Calculated properties

[DFT-r2SCAN] hexagonal TiB2, (0001) biaxial strain, ε = -1%: room-temperature resistivity = 6.0 uOhm cm [observed: unstrained TiB2 (P6/mmm): resistivity = 9 μΩ cm (298 K, probably sintered sample)]